Computed values

1. Si(001) 2×1 surface with the first layer replaced by Ge, without co-adsorbates, reaction BH2* → BH* + H* (decomposition of an adsorbed fragment; the group's H moves to a surface Ge atom that is three or more bonds from its site, and its B atom bonds to a surface Ge atom that is bonded to its site) at the two atoms of one dimer (Ge-BH2 and Ge-H), A = 2.36 nm² per surface cell: transition-state theory on HSE06-D3(BJ)//r2SCAN+rVV10 (remark: r2SCAN+rVV10 missed its lab check on barriers; the surface rearranged as it relaxed) log10 of the rate constant in s⁻¹ at 400 °C 0.5, log10 of the rate constant in s⁻¹ at 600 °C 3.4, log10 of the rate constant in s⁻¹ at 800 °C 5.2, log10 of the rate constant in s⁻¹ at 1000 °C 6.4